Computed values

compound	symmetry	method	mass density [g/cm3]	energy relative to the most stable decomposition products [meV/atom]	E$_{coh}$ [eV/atom]	N(E$_{F}$) [per eV per atom]
Ta$_{5}$Ge$_{3}$	P4mm, no. 99	r2SCAN	13.77	225	6.62	0.39